Relaxed structures from a DFT study of interstitial W in Mg3CdTe4 (P-43m)

They can include metastable forms and reference structures, such as a clean host or a free molecule. Learned potentials proposed many of the starting structures, and made any amorphous part.

A periodic cell (Cd6Mg18Te24W, charge +2, net moment 2 μB), relaxed in HSE06:
49
Lattice="6.4584 -6.4584 6.4584 6.4584 -6.4584 -6.4584 6.4584 12.9167 0" pbc="T T T"
Te 8.348 -4.851 -4.843
Te 11.372 4.885 -4.815
Mg 6.473 -3.266 -3.297
Mg 9.691 -0.076 -3.324
Mg 12.858 3.151 -3.236
Mg 9.722 6.472 -3.227
Mg 9.445 -6.673 -3.029
Mg 13.129 -3.04 -3.027
Te 11.267 -4.837 -1.942
Te 8.12 -1.699 -1.714
Te 11.201 1.551 -1.654
Te 8.106 4.795 -1.695
Te 4.85 -4.793 -1.626
Te 4.754 1.676 -1.55
Te 14.664 -1.5 -1.466
Te 14.392 4.671 -1.476
Cd 6.519 -0.115 -0.19
Mg 3.096 3.366 -0.19
Cd 12.871 -6.41 -0.09
Mg 9.692 -3.288 -0.077
Cd 6.503 6.391 -0.055
Mg 9.601 3.183 -0.041
Mg 9.648 9.709 -0.029
Mg 16.219 -3.221 0.075
Cd 12.869 0.055 0.071
Mg 16.162 3.175 0.059
Cd 12.794 6.42 0.076
W 4.877 1.551 1.548
Te 11.316 -8.06 1.603
Te 14.528 -4.858 1.596
Te 8.084 -4.837 1.585
Te 11.235 -1.689 1.601
Te 4.878 4.55 1.607
Te 8.078 8.065 1.613
Te 4.719 -1.449 1.672
Te 14.535 1.631 1.692
Te 7.874 1.663 1.678
Te 11.172 4.745 1.658
Mg 6.438 -3.208 3.144
Mg 9.66 -6.479 3.209
Mg 12.917 -3.237 3.211
Mg 9.67 0.005 3.175
Mg 12.854 3.192 3.249
Mg 9.72 6.505 3.242
Te 7.994 -1.553 4.706
Te 4.885 -4.779 4.826
Te 14.546 4.801 4.77
Te 11.242 1.568 4.856
Cd 6.538 -6.46 6.395

A periodic cell (Cd6Mg18Te24W, charge +1, net moment 1 μB), relaxed in HSE06:
49
Lattice="6.4584 -6.4584 6.4584 6.4584 -6.4584 -6.4584 6.4584 12.9167 0" pbc="T T T"
Te 8.327 -4.814 -4.852
Te 8.091 1.612 -4.82
Te 11.374 4.873 -4.826
Mg 6.511 -3.256 -3.279
Mg 9.723 -0.085 -3.299
Mg 6.451 3.209 -3.192
Mg 12.907 3.183 -3.233
Mg 9.737 6.479 -3.242
Mg 9.58 -6.571 -3.092
Mg 13.07 -3.144 -3.07
Te 11.25 -4.787 -1.817
Te 8.109 -1.657 -1.667
Te 11.251 1.572 -1.658
Te 8.128 4.815 -1.691
Te 4.868 -4.8 -1.634
Te 14.627 -1.553 -1.515
Te 4.757 1.706 -1.494
Te 14.469 4.754 -1.539
Mg 3.075 3.39 -0.171
Cd 6.512 -0.093 -0.087
Mg 9.708 -9.692 0.049
Cd 12.863 -6.378 -0.047
Mg 9.681 -3.247 -0.024
Cd 0.108 0.023 -0.033
Mg 9.648 3.203 -0.043
Cd 6.484 6.358 -0.024
Mg 9.658 9.686 -0.029
Mg 16.204 -3.222 0.065
Cd 12.89 0.028 0.061
Cd 12.857 6.44 0.064
Te 11.318 -8.051 1.643
Te 8.092 -4.823 1.635
Te 11.257 -1.664 1.644
W 4.876 1.57 1.578
Te 4.864 4.566 1.603
Te 8.084 8.049 1.616
Te 4.703 -1.53 1.657
Te 14.55 1.643 1.672
Te 7.965 1.707 1.655
Te 11.22 4.778 1.653
Mg 6.413 -3.194 3.164
Mg 9.663 0.045 3.181
Mg 12.873 3.2 3.25
Mg 9.697 -6.438 3.271
Mg 9.718 6.49 3.254
Te 7.977 -1.518 4.717
Te 4.874 -4.789 4.846
Te 14.555 4.805 4.782
Te 11.268 1.579 4.867

A periodic cell (Cd6Mg18Te24W, net moment 4 μB), relaxed in HSE06:
49
Lattice="6.4584 -6.4584 6.4584 6.4584 -6.4584 -6.4584 6.4584 12.9167 0" pbc="T T T"
Cd 12.859 6.441 -6.426
Te 8.092 -4.829 -4.885
Te 11.25 4.794 -4.827
Te 8.397 1.888 -4.506
W 6.575 -0.09 -3.876
Mg 9.663 -6.483 -3.31
Mg 6.484 -3.375 -3.167
Mg 9.813 -0.032 -3.16
Mg 12.902 3.219 -3.231
Mg 6.455 3.295 -3.176
Mg 9.698 6.435 -3.206
Te 11.246 -4.798 -1.805
Te 8.104 -8.099 -1.666
Te 14.553 -1.652 -1.677
Te 8.05 -1.609 -1.658
Te 4.858 1.588 -1.654
Te 11.378 1.602 -1.565
Te 8.083 4.869 -1.576
Te 11.311 7.99 -1.563
Te 8.025 11.265 -1.583
Cd 12.864 -6.391 -0.102
Mg 9.737 -3.29 -0.058
Mg 16.179 -3.238 -0.102
Mg 16.158 3.2 -0.087
Mg 3.177 3.278 -0.065
Cd 13.004 -0.031 0.048
Mg 9.707 3.216 -0.047
Cd 6.464 6.502 0.038
Mg 9.685 9.655 -0.049
Cd 6.447 -0.006 0.074
Cd 12.942 6.369 0.051
Te 8.129 -4.853 1.593
Te 4.81 -1.685 1.605
Te 11.301 -1.677 1.584
Te 8.13 1.63 1.604
Te 14.614 1.627 1.635
Te 4.815 4.819 1.585
Te 8.107 8.112 1.649
Te 11.281 4.767 1.651
Te 11.051 -8.375 1.949
Mg 6.473 3.24 3.145
Mg 6.486 -3.263 3.17
Mg 9.709 -0.043 3.17
Mg 12.943 3.194 3.218
Mg 9.696 6.444 3.203
Mg 9.604 -6.473 3.296
Te 8.08 -1.636 4.714
Te 4.848 -4.845 4.781
Te 11.296 1.589 4.781

A periodic cell (Cd6Mg18Te24W, charge -1, net moment 1 μB), relaxed in HSE06 with forces of up to 0.11 eV/Å left:
49
Lattice="6.4584 -6.4584 6.4584 6.4584 -6.4584 -6.4584 6.4584 12.9167 0" pbc="T T T"
Te 8.308 -5.162 -4.758
Te 11.405 4.994 -4.835
Te 11.264 -1.599 -4.7
Te 8.094 1.683 -4.743
Mg 6.521 -3.495 -3.486
Mg 12.811 3.265 -3.256
Mg 6.408 3.269 -3.181
Mg 9.721 6.318 -3.159
Mg 9.667 0.048 -3.145
Mg 9.69 -6.47 -2.761
Te 8.117 -1.868 -1.83
Te 4.832 -4.803 -1.618
Te 11.377 -4.724 -1.47
Te 14.569 -1.666 -1.542
Te 11.259 1.657 -1.54
Te 14.452 4.712 -1.469
Te 8.076 4.788 -1.518
Cd 5.437 -1.286 -1.41
Te 5.138 1.836 -1.161
Te 7.789 11.085 -1.17
W 3.237 0.011 -0.453
Cd 12.998 -6.436 0.049
Cd 12.912 -0.007 0.03
Cd 12.827 6.429 0.043
Mg 9.676 -3.18 0.07
Mg 3.193 3.239 0.123
Mg 16.15 3.157 0.066
Cd 6.458 6.454 0.101
Mg 9.707 9.663 0.128
Mg 16.248 -3.122 0.177
Mg 9.579 3.113 0.176
Te 11.309 -8.117 1.618
Te 8.056 -4.82 1.624
Te 7.968 1.46 1.63
Te 11.236 -1.574 1.716
Te 4.604 -1.311 1.684
Te 14.587 1.562 1.718
Te 11.274 4.771 1.711
Te 8.1 8.047 1.767
Mg 6.401 -2.963 2.962
Mg 6.554 3.189 3.201
Mg 9.674 -6.485 3.323
Mg 9.656 0.14 3.303
Mg 12.965 3.193 3.276
Mg 9.706 6.403 3.316
Te 4.801 -4.585 4.612
Te 8.078 -1.654 4.836
Te 11.302 1.668 4.942
Cd 7.479 -5.168 5.058

A periodic cell (Cd6Mg18Te24W, charge -2, net moment 2 μB), relaxed in HSE06:
49
Lattice="6.4584 -6.4584 6.4584 6.4584 -6.4584 -6.4584 6.4584 12.9167 0" pbc="T T T"
Te 11.373 4.983 -4.815
Te 8.254 -5.165 -4.735
Te 11.252 -1.6 -4.708
Te 8.086 1.686 -4.748
Mg 6.517 -3.484 -3.47
Mg 12.826 3.266 -3.266
Mg 9.673 0.054 -3.157
Mg 6.37 3.228 -3.144
Mg 9.711 6.339 -3.147
Mg 9.69 -6.471 -2.802
Te 8.127 -1.84 -1.832
Te 4.806 -4.789 -1.612
Te 11.376 -4.727 -1.477
Te 14.568 -1.67 -1.547
Te 11.259 1.666 -1.543
Te 14.452 4.714 -1.475
Te 8.073 4.799 -1.53
Cd 5.441 -1.227 -1.442
Te 5.249 1.87 -1.058
Te 7.695 11.053 -1.098
W 3.238 0.011 -0.471
Cd 13.011 -6.447 0.026
Cd 12.911 -0.007 0.026
Mg 16.155 3.15 0.046
Cd 12.815 6.442 0.018
Mg 3.261 -3.161 0.134
Mg 9.669 -3.174 0.051
Mg 3.189 3.144 0.134
Cd 6.459 6.454 0.108
Mg 16.249 -3.137 0.169
Mg 9.572 3.129 0.169
Te 11.315 -8.127 1.579
Te 8.049 -4.811 1.587
Te 11.244 -1.587 1.708
Te 4.658 -1.309 1.705
Te 8.007 1.471 1.661
Te 14.577 1.572 1.71
Te 11.279 4.771 1.703
Te 8.114 8.056 1.755
Mg 6.407 -2.97 2.979
Mg 6.538 3.19 3.191
Mg 9.662 -6.498 3.317
Mg 9.669 0.112 3.321
Mg 12.99 3.224 3.304
Mg 9.7 6.402 3.302
Te 4.792 -4.613 4.611
Te 8.104 -1.672 4.85
Te 11.304 1.656 4.934
Cd 7.479 -5.212 5.035

A periodic cell (Cd6Mg18Te24W, charge +6), relaxed in HSE06 with forces of up to 0.15 eV/Å left:
49
Lattice="6.4584 -6.4584 6.4584 6.4584 -6.4584 -6.4584 6.4584 12.9167 0" pbc="T T T"
Te 11.114 -1.777 -4.833
Te 8.167 -4.772 -4.716
Te 11.234 4.804 -4.746
W 9.67 -3.244 -3.298
Mg 9.748 0.417 -3.314
Mg 9.685 -6.899 -3.219
Mg 6 -3.293 -3.234
Mg 12.904 3.234 -3.244
Mg 9.618 6.426 -3.219
Te 11.194 -4.679 -1.832
Te 8.206 -1.742 -1.84
Te 4.851 1.54 -1.758
Te 11.278 -11.232 -1.608
Te 14.594 -1.549 -1.574
Te 11.35 1.649 -1.586
Te 8.076 4.755 -1.61
Te 14.467 4.784 -1.566
Te 11.211 7.986 -1.551
Te 8.105 11.227 -1.612
Mg 3.121 3.132 -0.447
Cd 6.87 6.856 -0.352
Mg 16.157 -3.185 0.013
Cd 12.984 0.062 0.036
Mg 16.026 3.115 -0.005
Mg 9.776 3.297 -0.022
Mg 9.623 9.62 0.015
Cd 12.838 6.378 0.055
Mg 9.673 -3.235 0.309
Cd 13.243 -6.843 0.37
Cd 6.113 0.38 0.369
Te 11.143 -8.09 1.561
Te 8.041 -4.896 1.614
Te 14.445 -4.727 1.584
Te 4.882 -1.739 1.561
Te 11.312 -1.57 1.602
Te 8.216 1.602 1.576
Te 14.524 1.626 1.716
Te 11.269 4.802 1.699
Te 8.108 8.097 1.731
Mg 6.883 3.344 3.139
Mg 9.573 -6.514 3.223
Mg 6.454 -3.326 3.21
Mg 12.861 -3.138 3.238
Mg 9.778 0.01 3.245
Mg 12.882 3.209 3.243
Mg 9.744 6.473 3.236
Te 8.013 -1.572 4.699
Te 11.233 1.646 4.877
Cd 12.492 6.035 6.092

A periodic cell (Cd6Mg18Te24W, charge -3, net moment 1 μB), relaxed in HSE06:
49
Lattice="6.4584 -6.4584 6.4584 6.4584 -6.4584 -6.4584 6.4584 12.9167 0" pbc="T T T"
Te 11.216 -1.665 -4.769
Te 8.107 1.695 -4.772
Te 11.355 4.96 -4.799
Te 8.199 -5.205 -4.659
Mg 6.511 -3.473 -3.43
Mg 12.851 3.256 -3.277
Mg 9.675 0.018 -3.199
Mg 6.376 3.239 -3.156
Mg 9.721 6.353 -3.135
Mg 9.685 -6.47 -2.768
Te 8.127 -1.816 -1.806
Te 4.782 -4.779 -1.593
Te 14.575 -1.656 -1.58
Te 11.254 1.65 -1.577
Te 11.386 -4.718 -1.455
Te 8.068 4.825 -1.537
Cd 5.44 -1.194 -1.372
Te 14.438 4.705 -1.449
Te 5.392 1.836 -1.094
Te 7.553 11.084 -1.138
W 3.232 0.01 -0.407
Cd 13.023 -6.463 0.03
Mg 3.257 -2.943 0.015
Cd 12.913 -0.005 0.001
Mg 3.202 2.935 0.018
Cd 12.802 6.46 0.026
Mg 9.656 -3.178 0.054
Mg 16.263 -3.141 0.132
Mg 9.559 3.129 0.132
Mg 16.169 3.157 0.051
Cd 6.463 6.454 0.147
Te 11.312 -8.117 1.597
Te 8.051 -4.816 1.604
Te 11.246 -1.576 1.689
Te 8.027 1.489 1.679
Te 14.58 1.561 1.693
Te 11.258 4.76 1.678
Te 8.156 8.123 1.691
Te 4.706 -1.267 1.783
Mg 6.41 -2.979 3.018
Mg 6.515 3.196 3.181
Mg 9.663 0.094 3.333
Mg 12.982 3.21 3.289
Mg 9.697 6.436 3.261
Mg 9.656 -6.5 3.383
Te 4.789 -4.634 4.636
Te 8.129 -1.682 4.869
Te 11.31 1.627 4.928
Cd 7.475 -5.242 5.106

A periodic cell (Cd6Mg18Te24W, charge +5, net moment 1 μB), relaxed in HSE06 with forces of up to 0.19 eV/Å left:
49
Lattice="6.4584 -6.4584 6.4584 6.4584 -6.4584 -6.4584 6.4584 12.9167 0" pbc="T T T"
Te 11.158 -1.748 -4.811
Te 11.238 4.804 -4.752
Te 8.153 -4.761 -4.75
W 9.672 -3.241 -3.277
Mg 9.71 0.324 -3.267
Mg 9.672 -6.799 -3.216
Mg 6.089 -3.291 -3.231
Mg 12.903 3.227 -3.239
Mg 9.622 6.437 -3.225
Te 11.222 -4.71 -1.793
Te 8.155 -1.739 -1.794
Te 4.842 1.557 -1.741
Te 11.269 -11.236 -1.62
Te 14.598 -1.573 -1.587
Te 11.337 1.639 -1.602
Te 8.084 4.754 -1.622
Te 14.478 4.792 -1.587
Te 11.207 8.006 -1.57
Te 8.105 11.226 -1.627
Mg 3.169 3.176 -0.359
Cd 6.84 6.831 -0.348
Mg 16.155 -3.195 0.014
Cd 12.967 0.032 0.018
Mg 16.033 3.135 -0.008
Mg 9.773 3.284 -0.021
Cd 12.848 6.4 0.03
Mg 9.635 9.632 0.013
Mg 9.678 -3.238 0.247
Cd 13.206 -6.828 0.35
Cd 6.141 0.353 0.35
Te 11.143 -8.105 1.586
Te 8.043 -4.877 1.61
Te 14.468 -4.753 1.596
Te 4.858 -1.718 1.589
Te 11.306 -1.593 1.609
Te 8.21 1.618 1.587
Te 14.519 1.617 1.688
Te 11.277 4.813 1.679
Te 8.104 8.096 1.714
Mg 9.581 -6.494 3.219
Mg 6.456 -3.312 3.212
Mg 12.869 -3.161 3.23
Mg 9.761 0.001 3.233
Mg 12.888 3.211 3.222
Mg 6.796 3.306 3.175
Mg 9.732 6.462 3.23
Te 8.027 -1.589 4.718
Te 11.233 1.652 4.852
Cd 12.516 6.058 6.103

A periodic cell (Cd6Mg18Te24W, charge -1, net moment 3 μB), relaxed in HSE06:
49
Lattice="6.4584 -6.4584 6.4584 6.4584 -6.4584 -6.4584 6.4584 12.9167 0" pbc="T T T"
Te 11.444 5.011 -4.897
Te 8.147 1.664 -4.755
Te 8.321 -5.009 -4.674
Te 11.32 -1.62 -4.723
Mg 6.496 -3.417 -3.346
Mg 12.806 3.306 -3.253
Mg 9.731 0.036 -3.167
Mg 6.546 3.34 -3.238
Mg 9.774 6.357 -3.206
Mg 9.685 -6.463 -2.779
Te 8.195 -1.828 -1.767
Te 4.842 -4.828 -1.587
Te 14.563 -1.685 -1.558
Te 11.27 1.676 -1.555
Te 4.838 1.919 -1.578
Te 8.076 10.996 -1.574
Te 11.379 -4.746 -1.46
Te 14.453 4.734 -1.46
Te 8.14 4.834 -1.542
Cd 5.629 -1.047 -1.163
W 3.229 0.003 -0.339
Cd 12.917 -0.006 -0.003
Cd 6.452 6.448 0.048
Cd 12.99 -6.443 0.078
Mg 9.702 -3.219 0.125
Mg 16.13 3.206 0.125
Mg 3.196 3.281 0.134
Cd 12.845 6.434 0.076
Mg 9.701 9.611 0.133
Mg 16.263 -3.118 0.156
Mg 9.569 3.111 0.155
Te 7.927 1.442 1.56
Te 11.326 -8.101 1.671
Te 8.044 -4.823 1.674
Te 11.27 -1.565 1.708
Te 14.559 1.558 1.71
Te 11.226 4.789 1.702
Te 8.039 8.061 1.738
Te 4.574 -1.467 1.773
Mg 6.419 -3.034 3.1
Mg 6.562 3.145 3.204
Mg 12.828 3.116 3.222
Mg 9.688 -6.464 3.298
Mg 9.599 0.098 3.25
Mg 9.643 6.417 3.292
Te 4.722 -4.623 4.676
Te 8.072 -1.636 4.867
Te 11.234 1.618 4.917
Cd 7.288 -5.408 5.289

A periodic cell (Cd6Mg18Te24W, charge +1, net moment 3 μB), relaxed in HSE06:
49
Lattice="6.4584 -6.4584 6.4584 6.4584 -6.4584 -6.4584 6.4584 12.9167 0" pbc="T T T"
Te 8.436 -4.874 -4.954
Te 11.376 4.899 -4.821
Te 8.207 1.625 -4.717
Mg 6.603 -3.382 -3.286
Mg 9.85 -0.138 -3.312
Mg 12.946 3.234 -3.231
Mg 9.753 6.513 -3.236
Mg 9.761 -6.395 -2.948
Mg 12.87 -3.322 -2.95
Te 4.666 1.793 -1.812
Te 8.259 -1.784 -1.737
Te 11.28 1.602 -1.672
Te 8.152 4.837 -1.691
Te 11.286 -11.276 -1.623
Te 4.885 -4.796 -1.608
Te 14.548 -1.63 -1.556
Te 14.53 4.826 -1.568
Te 11.234 -4.775 -1.287
Cd 6.553 -0.126 -0.45
Mg 3.05 3.431 -0.32
Mg 9.694 -9.695 0.026
Mg 3.222 -3.196 0.002
Cd 12.922 0.05 0.019
Mg 9.614 3.176 -0.037
Cd 6.516 6.384 -0.03
Mg 16.195 -3.185 0.068
Cd 12.834 6.391 0.057
Cd 12.899 -6.417 0.26
Mg 9.62 -3.183 0.271
W 4.975 1.464 1.142
Te 4.913 4.482 1.505
Te 4.707 -1.41 1.646
Te 7.851 1.705 1.637
Te 8.102 8.064 1.627
Te 11.326 -8.197 1.736
Te 7.943 -4.831 1.712
Te 11.25 -1.491 1.712
Te 14.557 1.647 1.661
Te 11.2 4.731 1.652
Mg 9.625 -6.504 3.178
Mg 6.327 -3.132 3.205
Mg 12.947 -3.149 3.176
Mg 9.574 0.121 3.233
Mg 12.86 3.164 3.247
Mg 9.677 6.429 3.254
Te 7.857 -1.421 4.755
Te 14.544 4.767 4.777
Te 11.249 1.595 4.899
Cd 6.555 -6.456 6.392

A periodic cell (Cd6Mg18Te24W, charge +4, net moment 2 μB), relaxed in DD-RSH-CAM:
49
Lattice="6.4584 -6.4584 6.4584 6.4584 -6.4584 -6.4584 6.4584 12.9167 0" pbc="T T T"
Te 8.153 -4.731 -4.751
Te 11.195 -1.702 -4.752
Te 11.262 4.826 -4.742
Mg 9.657 -6.696 -3.197
Mg 6.145 -3.258 -3.222
W 9.668 -3.21 -3.221
Mg 9.693 0.278 -3.22
Mg 12.904 3.236 -3.206
Mg 9.641 6.461 -3.219
Te 11.207 -4.725 -1.712
Te 8.114 -1.681 -1.74
Te 4.84 1.601 -1.707
Te 11.255 -11.218 -1.619
Te 1.668 -1.669 -1.628
Te 14.604 -1.565 -1.578
Te 11.307 1.673 -1.584
Te 8.1 4.771 -1.63
Te 14.498 4.803 -1.586
Te 11.209 8.05 -1.575
Mg 3.224 3.233 -0.252
Cd 6.805 6.807 -0.319
Mg 16.164 -3.172 0.035
Cd 12.945 0.044 0.021
Mg 16.05 3.175 0.013
Mg 9.754 3.299 0.017
Cd 12.867 6.434 0.022
Mg 9.653 9.665 0.036
Mg 9.651 -3.191 0.227
Cd 13.192 -6.765 0.315
Cd 6.177 0.317 0.332
Te 11.162 -8.077 1.609
Te 8.049 -4.842 1.638
Te 14.503 -4.736 1.62
Te 4.838 -1.691 1.642
Te 11.295 -1.583 1.64
Te 8.186 1.653 1.634
Te 14.53 1.633 1.689
Te 11.282 4.842 1.686
Te 8.101 8.118 1.715
Mg 9.606 -6.45 3.232
Mg 6.461 -3.278 3.24
Mg 12.88 -3.162 3.231
Mg 9.757 0.03 3.246
Mg 12.907 3.239 3.22
Mg 9.718 6.478 3.236
Mg 6.727 3.28 3.261
Te 8.073 -1.592 4.744
Te 11.242 1.694 4.848
Cd 12.569 6.121 6.137

A periodic cell (Cd6Mg18Te24W, charge +3, net moment 3 μB), relaxed in DD-RSH-CAM with forces of up to 0.11 eV/Å left:
49
Lattice="6.4584 -6.4584 6.4584 6.4584 -6.4584 -6.4584 6.4584 12.9167 0" pbc="T T T"
Te 8.345 -4.849 -4.881
Te 8.054 1.619 -4.83
Te 11.359 4.876 -4.797
Mg 6.438 -3.287 -3.305
Mg 9.71 -0.041 -3.331
Mg 12.848 3.147 -3.226
Mg 6.45 3.233 -3.201
Mg 9.728 6.489 -3.226
Mg 9.421 -6.659 -3.023
Mg 13.126 -3.02 -3.023
Te 11.274 -4.841 -1.931
Te 8.221 -1.803 -1.811
Te 8.117 4.805 -1.7
Te 4.857 -4.794 -1.607
Te 11.203 1.545 -1.636
Te 14.682 -1.513 -1.48
Te 14.407 4.66 -1.488
Te 4.801 1.634 -1.394
Cd 6.647 -0.256 -0.253
Mg 3.023 3.447 -0.205
Mg 9.618 3.211 -0.057
Cd 6.545 6.451 -0.094
Cd 12.898 -6.441 -0.033
Mg 9.701 -3.299 -0.027
Mg 9.626 9.696 -0.043
Mg 16.21 -3.219 0.093
Cd 12.887 0.032 0.075
Mg 16.154 3.18 0.077
Cd 12.812 6.402 0.083
Te 11.294 -8.048 1.636
Te 8.091 -4.836 1.617
Te 11.234 -1.698 1.629
Te 4.749 -1.369 1.602
W 4.826 1.606 1.583
Te 7.793 1.636 1.597
Te 4.878 4.55 1.576
Te 8.088 8.082 1.633
Te 14.539 1.629 1.694
Te 11.169 4.737 1.664
Mg 6.412 -3.211 3.128
Mg 9.671 0.033 3.152
Mg 12.847 3.177 3.238
Mg 9.732 6.507 3.238
Mg 9.652 -6.468 3.259
Te 7.962 -1.517 4.646
Te 4.87 -4.754 4.823
Te 14.538 4.782 4.762
Te 11.214 1.581 4.852
Cd 12.936 6.407 6.355

A periodic cell (Cd6Mg18Te24W, charge +2, net moment 2 μB), relaxed in DD-RSH-CAM:
49
Lattice="6.4584 -6.4584 6.4584 6.4584 -6.4584 -6.4584 6.4584 12.9167 0" pbc="T T T"
Te 8.343 -4.848 -4.842
Te 11.366 4.879 -4.811
Mg 6.471 -3.267 -3.297
Mg 9.692 -0.074 -3.324
Mg 12.858 3.151 -3.235
Mg 9.721 6.471 -3.226
Mg 9.446 -6.673 -3.03
Mg 13.128 -3.04 -3.029
Te 11.265 -4.835 -1.933
Te 8.131 -1.71 -1.725
Te 11.197 1.555 -1.658
Te 8.108 4.79 -1.699
Te 4.845 -4.789 -1.63
Te 14.667 -1.506 -1.471
Te 4.757 1.674 -1.542
Te 14.398 4.667 -1.482
Cd 6.528 -0.122 -0.194
Mg 3.092 3.369 -0.19
Cd 12.874 -6.412 -0.086
Mg 9.691 -3.287 -0.073
Cd 6.504 6.394 -0.056
Mg 9.6 3.183 -0.04
Mg 9.649 9.71 -0.029
Mg 16.219 -3.221 0.075
Cd 12.87 0.054 0.071
Mg 16.161 3.174 0.06
Cd 12.794 6.419 0.075
Te 11.311 -8.065 1.608
Te 14.532 -4.853 1.601
Te 8.089 -4.834 1.591
Te 11.233 -1.694 1.606
W 4.869 1.559 1.558
Te 4.875 4.553 1.608
Te 8.083 8.071 1.617
Te 4.72 -1.447 1.667
Te 14.54 1.635 1.696
Te 7.872 1.663 1.673
Te 11.168 4.741 1.662
Mg 6.435 -3.206 3.142
Mg 9.663 -6.477 3.212
Mg 12.916 -3.239 3.213
Mg 9.668 0.007 3.171
Mg 12.855 3.193 3.249
Mg 9.719 6.504 3.241
Te 7.997 -1.556 4.699
Te 4.88 -4.774 4.819
Te 11.236 1.572 4.85
Te 14.55 4.798 4.766
Cd 6.534 -6.462 6.395

A periodic cell (Cd6Mg18Te24W, charge +1, net moment 1 μB), relaxed in DD-RSH-CAM:
49
Lattice="6.4584 -6.4584 6.4584 6.4584 -6.4584 -6.4584 6.4584 12.9167 0" pbc="T T T"
Te 8.317 -4.81 -4.849
Te 8.094 1.617 -4.817
Te 11.368 4.868 -4.821
Mg 6.507 -3.255 -3.278
Mg 9.722 -0.081 -3.299
Mg 6.451 3.207 -3.191
Mg 12.907 3.183 -3.232
Mg 9.736 6.478 -3.241
Mg 9.581 -6.569 -3.097
Mg 13.069 -3.144 -3.074
Te 11.249 -4.784 -1.813
Te 8.119 -1.665 -1.676
Te 11.247 1.577 -1.661
Te 8.131 4.809 -1.694
Te 4.862 -4.796 -1.637
Te 14.63 -1.56 -1.52
Te 4.762 1.702 -1.489
Te 14.477 4.751 -1.546
Mg 3.074 3.389 -0.167
Cd 6.519 -0.098 -0.089
Mg 9.708 -9.693 0.049
Cd 12.866 -6.381 -0.045
Mg 9.681 -3.248 -0.021
Cd 0.104 0.021 -0.033
Mg 9.646 3.202 -0.041
Cd 6.486 6.362 -0.024
Mg 9.659 9.688 -0.028
Mg 16.204 -3.222 0.065
Cd 12.891 0.027 0.061
Cd 12.858 6.439 0.063
Te 11.313 -8.055 1.647
Te 8.097 -4.82 1.64
Te 11.254 -1.669 1.649
W 4.866 1.58 1.587
Te 4.859 4.576 1.605
Te 8.089 8.056 1.62
Te 4.709 -1.529 1.653
Te 14.554 1.647 1.676
Te 7.963 1.704 1.651
Te 11.216 4.774 1.656
Mg 6.413 -3.193 3.163
Mg 9.661 0.046 3.178
Mg 9.7 -6.438 3.273
Mg 12.874 3.201 3.25
Mg 9.717 6.489 3.254
Te 7.984 -1.524 4.712
Te 4.869 -4.785 4.841
Te 14.56 4.801 4.779
Te 11.263 1.583 4.861

A periodic cell (Cd6Mg18Te24W, net moment 4 μB), relaxed in DD-RSH-CAM with forces of up to 0.15 eV/Å left:
49
Lattice="6.4584 -6.4584 6.4584 6.4584 -6.4584 -6.4584 6.4584 12.9167 0" pbc="T T T"
Te 8.094 -4.824 -4.879
Te 11.248 4.792 -4.824
Te 8.397 1.885 -4.502
W 6.574 -0.089 -3.881
Mg 9.662 -6.484 -3.311
Mg 6.48 -3.379 -3.163
Mg 9.818 -0.029 -3.156
Mg 12.903 3.22 -3.231
Mg 6.458 3.299 -3.174
Mg 9.698 6.434 -3.207
Te 11.235 -4.786 -1.817
Te 8.11 -8.105 -1.669
Te 14.558 -1.658 -1.679
Te 8.06 -1.617 -1.662
Te 4.851 1.597 -1.657
Te 11.377 1.608 -1.565
Te 8.088 4.867 -1.577
Te 11.304 7.991 -1.563
Te 8.027 11.259 -1.585
Cd 12.863 -6.391 -0.124
Mg 9.738 -3.29 -0.055
Mg 16.176 -3.24 -0.095
Mg 16.159 3.202 -0.082
Mg 3.177 3.277 -0.061
Cd 13.004 -0.033 0.048
Cd 19.318 -0.016 0.032
Mg 9.707 3.216 -0.045
Cd 6.463 6.503 0.038
Mg 9.685 9.655 -0.047
Cd 6.449 -0.007 0.069
Cd 12.943 6.368 0.051
Te 8.133 -4.851 1.599
Te 4.807 -1.688 1.608
Te 11.298 -1.681 1.589
Te 8.132 1.633 1.606
Te 14.616 1.63 1.638
Te 4.811 4.817 1.589
Te 11.278 4.764 1.655
Te 8.11 8.115 1.653
Te 11.053 -8.376 1.951
Mg 6.474 3.242 3.144
Mg 6.483 -3.265 3.169
Mg 9.711 -0.041 3.169
Mg 12.942 3.193 3.218
Mg 9.696 6.443 3.203
Mg 9.601 -6.475 3.298
Te 8.09 -1.646 4.704
Te 4.842 -4.84 4.778
Te 11.29 1.595 4.779

A periodic cell (Cd6Mg18Te24W, charge -1, net moment 1 μB), relaxed in DD-RSH-CAM:
49
Lattice="6.4584 -6.4584 6.4584 6.4584 -6.4584 -6.4584 6.4584 12.9167 0" pbc="T T T"
Te 8.326 -5.09 -4.768
Te 11.409 4.988 -4.839
Te 11.288 -1.575 -4.667
Te 8.109 1.674 -4.741
Mg 6.51 -3.486 -3.47
Mg 12.808 3.276 -3.241
Mg 9.732 6.33 -3.172
Mg 9.674 0.061 -3.127
Mg 9.689 -6.467 -2.801
Te 8.142 -1.875 -1.831
Te 4.832 -4.804 -1.618
Te 11.37 -4.741 -1.477
Te 14.575 -1.681 -1.534
Te 11.256 1.672 -1.531
Te 14.46 4.729 -1.478
Te 8.093 4.794 -1.535
Cd 5.488 -1.228 -1.366
Te 5.068 1.889 -1.232
Te 7.854 11.032 -1.236
W 3.235 0.011 -0.452
Cd 12.916 -0.005 0.027
Cd 12.992 -6.447 0.056
Mg 9.688 -3.191 0.073
Mg 16.141 3.175 0.07
Mg 3.226 3.32 0.149
Cd 12.84 6.441 0.051
Cd 6.454 6.451 0.076
Mg 16.257 -3.131 0.174
Mg 9.573 3.123 0.177
Mg 9.671 9.579 0.153
Te 11.302 -8.121 1.626
Te 8.068 -4.81 1.633
Te 7.963 1.464 1.623
Te 11.237 -1.576 1.713
Te 4.58 -1.383 1.675
Te 14.59 1.568 1.716
Te 11.264 4.779 1.714
Te 8.072 8.02 1.797
Mg 6.404 -2.974 2.977
Mg 6.558 3.176 3.216
Mg 9.678 -6.48 3.332
Mg 12.893 -3.178 3.257
Mg 9.642 0.124 3.288
Mg 12.941 3.181 3.258
Mg 9.699 6.391 3.331
Te 4.775 -4.581 4.614
Te 8.076 -1.657 4.834
Te 11.284 1.659 4.922
Cd 7.43 -5.225 5.096
